Calculated properties

r2SCAN+rVV10//rev-vdW-DF2 predicts that the dissociation of adsorbed CH$_2$NH$_2$ into adsorbed CHNH$_2$ and H on Co(0001) (remark: not checked against measurements) has an energy change of the surface reaction, each species adsorbed on its own of -0.02 eV.

rev-vdW-DF2 predicts that the reaction CCHCCHC* → CHCCHC* + C* on Ru(10-11) (remark: not checked against measurements) has an energy change of the surface reaction, each species adsorbed on its own of -0.76 eV.

rev-vdW-DF2//r2SCAN+rVV10 gives the reaction [C5H7O2]* + Mo(NtBu)2(NMe2)2 → NMe2* + [C5H7O2]Mo(NtBu)2(NMe2)* (Mo(NtBu)2(NMe2)2 = bis(tert-butylimido)bis(dimethylamido)molybdenum) at a full inhibitor layer of acetylacetone (enol) (bound by Hacac → C5H7O2* + ½ H2; 2.7 per nm²) on clean W(110) (1.48 nm² of surface per supercell) (remark: not checked against measurements) a ΔE$_{rxn}$ (separated reactants → adsorbed products) of 2.03 eV.

rev-vdW-DF2//r2SCAN+rVV10 predicts that the reaction ZrCl4 → ZrCl3* + Cl* at a full inhibitor layer of butanethiol (bound by BuSH → C4H9S* + ½ H2; 5.6 per nm²) on bare TiN(100) (1.78 nm² cell) (remark: not checked against measurements; other bonds change too; the inhibitors move aside, over an unknown barrier; the reference layer relaxed to a lower form) has a ΔE$_{rxn}$ (separated reactants → adsorbed products) of 1.11 eV.

r2SCAN+rVV10 gives the reaction MoO2Br* + H2 → MoHO2* + HBr on a-Si$_3$N$_4$ (4.3 NH$_2$/nm², 4.3 NH/nm²) after the reaction N-H* + MoO$_2$Br$_2$ → N-MoO$_2$Br* + HBr (1.16 nm² of surface per supercell) (remark: not checked against measurements; its edge-sharing tetrahedra may be unusually reactive; one patch of a glass that a learned potential made; the adsorbed by-product has given its proton to another atom; the precursor's own reaction is doubtful; the slab has a lower form) a ΔE$_{rxn}$ (separated reactants → adsorbed products) of 0.55 eV and a byproduct desorption energy, E$_{des}$ of 0.90 eV.

rev-vdW-DF2//r2SCAN+rVV10 gives the etch step *AlCl + *Cl → AlCl2(g) (the Al is an adatom, and takes Cl from the terrace) on Al(111) with 0.9×10¹⁴ Cl/cm² on its terrace (periodic surface cell, 1.10 nm² in area) (remark: not checked against measurements) a ΔE$_{rxn}$ before desorption of the products of -0.30 eV.

r2SCAN+rVV10 predicts that the reaction Ru(tmm)(CO)3 → Ru(tmm)(CO)2* + CO* (Ru(tmm)(CO)3 = tricarbonyl(trimethylenemethane)ruthenium) at a full inhibitor layer of ethanol (bound by EtOH → C2H5O* + ½ H2; 4.7 per nm²), less one molecule per cell, on clean Cu(111) (1.48 nm² of surface per supercell) (remark: not checked against measurements; the inhibitors move aside, over an unknown barrier) has a ΔE$_{rxn}$ (separated reactants → adsorbed products) of -0.63 eV.

rev-vdW-DF2//r2SCAN+rVV10 predicts that the reaction O-H* + O-Ru(C5H5)* → (O)2Ru* + CpH (later ligand exchange; following O-H* + RuCp2 → O-Ru(C5H5)* + CpH; the grafted Ru is bonded to one O and one OH of the surface) on amorphous SiO$_2$ with a surface OH concentration of 4.1 per nm² (slab model with a 1.45 nm² lateral cell) (remark: not checked against measurements; may be largely strain; one patch of a glass that a learned potential made) has a ΔE$_{rxn}$ (separated products) of 4.05 eV, an energy of reaction to the adsorbed products (desorption not included) of 0.71 eV and an E$_{des}$ (product) of 3.34 eV.

r2SCAN+rVV10//rev-vdW-DF2 predicts that the reaction CH3CH* + O* → CH2CH* + OH* on Rh(211) (remark: not checked against measurements; the slab's lower magnetic state isn't used) has an energy change of the surface reaction, each species adsorbed on its own of -0.44 eV.

RPBE//rev-vdW-DF2 gives the reaction CH3C(CH)N* + O* → CH2C(CH)N* + OH* on Mo(111) (remark: not checked against measurements) an energy change of the surface reaction, each species adsorbed on its own of 0.75 eV.

r2SCAN+rVV10 predicts that the reaction Mo(CO)6 → Mo(CO)5* + CO on OH-terminated 4H-SiC(0001) (one OH per surface Si atom) (0.98 nm² of surface per supercell) (remark: not checked against measurements; on the hexagonally stacked one of this polytype's two terraces) has a ΔE$_{rxn}$ (separated reactants → adsorbed products) of 0.51 eV, a reaction energy from the separated reactants to the separated products of 0.68 eV and a byproduct desorption energy, E$_{des}$ of 0.17 eV.

ωB97M-V//r2SCAN+rVV10 gives the reaction N-H* + SiMe3(NMe2) → N-SiMe3* + HNMe2 (SiMe3(NMe2) = (dimethylamino)trimethylsilane) on aminated monoclinic HfO2(001), with 3.8 bridging NH2 and 3.8 bridging OH per nm² (1.06 nm² cell) (remark: not checked against measurements; the slab has a lower form) a ΔE$_{rxn}$ (separated reactants → adsorbed products) of -0.76 eV, a reaction energy from the separated reactants to the separated products of -0.34 eV and a byproduct desorption energy, E$_{des}$ of 0.42 eV.

HSE06-D3(BJ)//r2SCAN+rVV10 predicts that the etch step (*Si)GeCl3 → *SiCl + GeCl2(g) (GeCl2 leaving) on Si(111), with one H on each top Si atom (1.15 nm² cell) (remark: not checked against measurements) has a reaction energy (to the adsorbed products, before desorption) of 0.48 eV.

RPBE//rev-vdW-DF2 predicts that the reaction H2* → 2 H* on Ni/Si-terminated NiSi(111) precovered with 2.6 Si per nm² (slab area 1.16 × 10⁻¹⁴ cm² per cell) (remark: not checked against measurements) has an energy change of the surface reaction, each species adsorbed on its own of -0.59 eV.

r2SCAN+rVV10//rev-vdW-DF2 gives the reaction TiCpCl* → Ti(Cp)* + Cl* on Si-terminated C54-TiSi2(111) (remark: this method puts whole depositions too far uphill) an energy change of the surface reaction, each species adsorbed on its own of -0.14 eV.

rev-vdW-DF2 gives the reaction CH3CO* + O* → CH2CO* + OH* on Ni(111) (remark: not checked against measurements) an energy change of the surface reaction, each species adsorbed on its own of 0.42 eV.

r2SCAN+rVV10//rev-vdW-DF2 predicts that the reaction Ru(cyclo[CH2CHCHCHCHCH])(CO)3* → Ru(CO)3* + cyclo[CH2CHCHCHCHCH]* on Al-terminated RuAl(100) (remark: this method puts whole depositions too far uphill) has an energy change of the surface reaction, each species adsorbed on its own of -1.94 eV.

optB88-vdW//rev-vdW-DF2 predicts that the surface reaction CH$_2$CNHCH_ads → CH$_2$CNHC_ads + H_ads on CoSi(100), Co/Si termination (remark: not checked against measurements) has an energy change of the surface reaction, each species adsorbed on its own of 0.74 eV.

rev-vdW-DF2 on r2SCAN+rVV10 geometries predicts that the reaction Si-OH + H2 → Si-H + H2O of one molecule with one Si-OH bond in amorphous Si$_{36}$O$_{75}$H$_6$ cell representing SiO$_2$ with one OH per six silicon atoms (for one reaction site picked to give a low-energy transition state, where O joining 1 H and 1 Si at 118° is displaced from Si bonded to 4 O, breaking a 1.62 Å bond) (remark: the same calculation in r2SCAN+rVV10 missed its lab check on reaction energies; the glass is a bond-switching model) has a ΔE$_r$ (free gas + empty glass → reacted glass + free gaseous byproduct, < 0 if favorable) of 1.09 eV.

optB88-vdW//r2SCAN+rVV10 predicts that the reaction O-H* + Ru(tmm)(CO)3 → O-Ru(CO)3(tmm·H)* (Ru(tmm)(CO)3 = tricarbonyl(trimethylenemethane)ruthenium) at a full inhibitor layer of butanethiol (bound by BuSH + OH* → C4H9S* + H2O; 3.8 per nm²), less one molecule per cell, on disordered RuO2 layer on Ru(0001), with 3.8 OH per nm² (a model of ruthenium's native oxide) (1.57 nm² cell) (remark: not checked against measurements; its electronic state is in doubt; one patch of a glass that a learned potential made; the reference layer relaxed to a lower form) has a ΔE$_{rxn}$ (separated reactants → adsorbed products) of 0.71 eV.

optB88-vdW//rev-vdW-DF2 predicts that scission of surface-bound Al(C$_2$H$_5$)I$_2$ into surface-bound AlI$_2$ and C$_2$H$_5$ on the Al termination of θ-CuAl$_2$(001) (remark: this method puts whole depositions too far uphill) has an energy change of the surface reaction, each species adsorbed on its own of 0.05 eV.

r2SCAN+rVV10//rev-vdW-DF2 gives cyclo[CH$_2$CH$_2$CH$_2$CH$_2$CHCH]* -> cyclo[CH$_2$CH$_2$CH$_2$CHCHCH]* + H* on Si-terminated Mo$_5$Si$_3$(110) (remark: not checked against measurements) an energy change of the surface reaction, each species adsorbed on its own of 0.23 eV.

r2SCAN on r2SCAN+rVV10 geometries predicts that the reaction Si-CH3 + HCl → Si-Cl + CH4 of one molecule with one Si-CH3 bond in Si$_{36}$N$_{22}$C$_{28}$H$_{54}$ model of a-SiCN:H at 39 at% H (at one 1.87 Å bond picked for a low transition state and for a low product, with the attacked Si bonded to 2 N and 2 C, and the leaving C to 3 H and 1 Si at angles of 110°, 111° and 113° to the bond) (remark: the same calculation in r2SCAN+rVV10 missed its lab check on reaction energies; the glass is a bond-switching model) has a ΔE$_r$ (free gas + empty glass → reacted glass + free gaseous byproduct, < 0 if favorable) of -1.35 eV.

RPBE//rev-vdW-DF2 predicts that hydrogen transfer from adsorbed SiHCl$_3$ to the Si-terminated (10$\bar{1}$1) surface of hexagonal MoSi$_2$ to form adsorbed SiCl$_3$ (remark: not checked against measurements) has an energy change of the surface reaction, each species adsorbed on its own of -0.39 eV.